crystal	system	method	remark	result
rs-ZnO with 8.33 cation% Mg	stress-free, one quasi-random Zn44Mg4O48 cell	r2SCAN+rVV10	not checked against measurements	lattice parameter a 4.249 angstrom
elementary step Ti(HBr)(NH<sub>2</sub>)Br<sub>2</sub>* → Ti(NH<sub>2</sub>)Br<sub>2</sub>* + HBr* on TiN(100) with mixed N/Ti termination	-	harmonic transition-state theory on rev-vdW-DF2	this method missed its lab check on barriers; freeing the products takes more than this barrier; only an estimate, as no saddle converged; a reactant or product has no intact minimum	log10 k<sub>f</sub>(200 °C) in s⁻¹ 10.5; log10 k<sub>f</sub>(300 °C) in s⁻¹ 10.9; log10 k<sub>f</sub>(400 °C) in s⁻¹ 11.3